We ran HSE06 on r²SCAN geometries on the recoil ejection of F from the surface of initially clean asymmetric-dimer Ge(100)-p(2×2) with F added to a coverage of 3.1 × 10¹⁴ atoms/cm² (T = 0 K, cell area A = 1.28 nm², outward recoil ⊥ surface, outermost F bound to 1 surface Ge) (remark: the same calculation in r2SCAN missed its lab check on differences between elements' cohesive energies) and found that its unrelaxed binding energy of F (cost of removal as a neutral atom, all atoms fixed) is 4.61 eV. When a periodically ordered alloy containing 1 Mn_In per 8 In lattice sites in InP (indium monophosphide) (F$\bar{4}$3m) (electrically neutral F$\bar{4}$3m cell of In$_{7}$MnP$_{8}$, tensile test along [111], fully relaxed apart from the imposed strain) is calculated with RPBE, the σ$_{true}$ at 1% tensile strain is 0.83 GPa, the σ$_{true}$ at 2.5% tensile strain is 2.10 GPa, the σ$_{true}$ at 5% tensile strain is 4.10 GPa, the σ$_{true}$ at 7.5% tensile strain is 5.97 GPa, the σ$_{true}$ at 10% tensile strain is 7.62 GPa and the σ$_{true}$ at 12.5% tensile strain is 8.91 GPa. We ran harmonic transition-state theory on r²SCAN+rVV10//rev-vdW-DF2 on the reaction Al(N(CH3)2)3* + NiCl2* → Al(N(CH3)2)3Cl* + NiCl* on Al-terminated Ni2Al3(10-11) (remark: the same calculation in rev-vdW-DF2 missed its lab check on barriers) and found that its log10(k$_{f}$/s⁻¹) at 200 °C, per site at unit coverages is -2.2, its log10(k$_{f}$/s⁻¹) at 300 °C, per site at unit coverages is 0.2, its log10(k$_{f}$/s⁻¹) at 400 °C, per site at unit coverages is 1.9 and its log10 of the backward rate constant in site⁻¹ s⁻¹ at 300 °C and unit coverages is 4.1. We ran ωB97M-V//r²SCAN+rVV10 on BCl$_{3}$ on fluorinated cubic bixbyite In$_{2}$O$_{3}$(111) at 10.1 F nm⁻² (adsorbed as the whole molecule, 0.56 per square nanometre) (remark: not checked against measurements; one of several forms of this termination; a bond of the surface opens) and found that its electronic adsorption energy ΔE$_{ads}$, exothermic negative is -1.71 eV. We ran PBEsol on HSE06 geometries on $\mathrm{Y_{Hf}}$–$\mathrm{Y_{Hf}}$ in polar orthorhombic hafnium(IV) oxide (Pca2$_{1}$) (charge -1, spin 1/2, about C1 symmetry, nucleus: Y with 7 O at 2.19 to 2.33 Å, part of the defect, 3.86 Å from the atom with the most spin) (remark: this charge is never the stable one; the electron may be partly the host's own; the isotropic part lacks core polarization) and found that its A$_{iso}$(⁸⁹Y) is 0.83 MHz and its anisotropic ⁸⁹Y hyperfine parameter b (A∥ = a + 2b) is -0.03 MHz. We ran rev-vdW-DF2 on CHC(O)CHCO(ads) on Rh(100) and found that its q$_{Bader}$(ads) is -0.98 e, its adsorption-induced work function shift Δφ for a surface area of 1.16 nm² per adsorbate is -0.16 eV and its ω$_{max}$ of the adsorbate (harmonic) is 3071 cm^-1. We ran DD-r²SCAN on the $\mathrm{N_{O}}$ defect in m-zirconium(IV) oxide (O sublattice position coordinated by 4 Zr atoms, mean separation 2.21 Å, total spin magnetization 1 μB (charge state 0), 0 μB (charge state -1), metastable state of the 0 defect) (remark: one charge is never the lowest (negative U)) and found that its (0/−) charge transition level above the VBM is 1.88 eV and its (0/−) charge transition level below the CBM is 4.13 eV. We ran rev-vdW-DF2 on the reaction SiH2Cl2* → SiHCl2* + H* on Si-terminated CoSi2(111) precovered with 3.4 (EtCp) per nm² (1.49 nm² cell) (remark: this method missed its lab check on clean surfaces' barriers; the layer has a lower arrangement that the search missed; the barrier may be too high, as the path starts above the reactants' lowest state; DFT didn't follow the whole path; the clean surface's cell may differ in width; the clean surface's value is doubtful) and found that its change in transition-state energy from the clean surface, with both energies relative to the gas is 0.63 eV. We ran LAK ΔSCF on r²SCAN geometries on the metal atom (of those within 4 Å) whose 1s level changes most at an O vacancy (charge +2) in amorphous In-Ga-Zn oxide (In:Ga:Zn = 1:1:4) (remark: not checked against measurements; a learned potential made the glass; without the cell's charged background, about 0.2 eV higher per unit of positive charge; some sites include a lasting rearrangement of the glass) and found that its ΔE$_{B}$(In 3d) relative to the In average in the defect-free film (mean of 6 sites where the atom is In) is 0.44 eV, its In 3d binding energy minus its mean value in the defect-free film (minimum over 6 In sites) is 0.23 eV, its In 3d core-level binding energy shift relative to the In average in the defect-free film (maximum over 6 sites where the atom is In) is 0.58 eV, its ΔE$_{B}$(Zn 2p) relative to the Zn average in the defect-free film (mean of 17 sites where the atom is Zn) is 0.71 eV, its Zn 2p binding energy minus its mean value in the defect-free film (minimum over 17 Zn sites) is -0.14 eV and its Zn 2p core-level binding energy shift relative to the Zn average in the defect-free film (maximum over 17 sites where the atom is Zn) is 1.15 eV. When $\mathrm{La_{Al}}$–$\mathrm{O_{i}}$ in sapphire (aluminum(III) oxide) (charge -1, spin 1/2, about C1 symmetry, nucleus: Al with 6 O at 1.80 to 2.05 Å, 2.41 Å from the atom with the most spin) is calculated with HSE06 (remark: this charge is never the stable one; the isotropic part lacks core polarization), the smallest-magnitude principal component of A(²⁷Al) is -12.6 MHz, the intermediate-magnitude principal value of the ²⁷Al hyperfine tensor is -15.3 MHz and the ²⁷Al principal hyperfine constant A$_{ii}$ (largest in magnitude) is -15.7 MHz. When the etch step (*N)3Si(NH2) + HF(g) + HF(g) → (*N)3SiF + HF(g) + NH3(g) (HF replacing NH2, with a second HF as the proton's relay) on a-Si$_{3}$N$_{4}$ surface model with 4.3 NH$_{2}$ sites and 4.3 NH sites per nm² (initial d(Si-N) = 1.72, 1.75, 1.77, 1.77 Å at the reacting Si, 1.72 Å bond broken, cell area 1.16 nm²) is calculated with rev-vdW-DF2//r²SCAN+rVV10 (remark: r2SCAN+rVV10 missed its lab check on barriers; a higher saddle may lie on the way; its edge-sharing tetrahedra may be unusually reactive; one patch of a glass that a learned potential made; one site of one small amorphous model; the saddle covers only a later part of the step; the surface is metastable, as it has a lower form), the transition-state energy relative to the separated reactants is -0.71 eV. When the $\mathrm{Si_{Hf}}$ defect in zircon-type hafnium(IV) silicate (net magnetization 1 μB (q = -1), 0 μB (q = -2)) is calculated with HSE06 (remark: such barriers missed their lab check, and real ones can be far lower), the height of the crossing point above the initial-state minimum in the configuration coordinate diagram, electron capture at q = -1 is 0.03 eV, the non-radiative electron-capture barrier by Marcus theory, starting from charge state -1 is 0.01 eV and the nonradiative hole capture barrier in the Marcus approximation, charge state -2 before capture is 2.32 eV.